Calculated properties

At the r²SCAN level, Pd<sub>5</sub>AcSi (space group P4/mmm, #123) shows a weighted surface energy γ̄ (Wulff shape) of 1.18 J/m2, a dominant facet family's share of the equilibrium crystal shape (ECS) area of 23 %, a flatness of the Wulff polyhedron of 1, a degree of elongation of the equilibrium particle shape of 1.08, an equilibrium crystal shape (ECS) sphericity Ψ of 0.97 and a 5 nm particle formation energy of -0.525 eV/atom.
According to r²SCAN, ordered Sn<sub>0.25</sub>Ge<sub>0.25</sub>Si<sub>0.5</sub> (space group I-42d, #122) has a r2SCAN-calculated ε<sub>inf</sub> of 14.19.
At the GW (G₀W₀@r2SCAN) level, ordered GaSb<sub>0.75</sub>As<sub>0.25</sub> (space group Pmn2<sub>1</sub>, #31) (start: r²SCAN) shows a computed E<sub>gap</sub> of 0.76 eV. Measurements on GaSb0.75As0.25 (alloy, F-43m) find a band gap of 0.68 eV (polycrystal, 300 K, optical).
At the r²SCAN level, AlGaBeSiN<sub>4</sub> (space group I-4, #82) shows a density of 4.12 g/cc, an E<sub>hull</sub> (compound itself excluded from the hull) of 31 meV/atom and a cohesive energy of 5.50 eV/atom.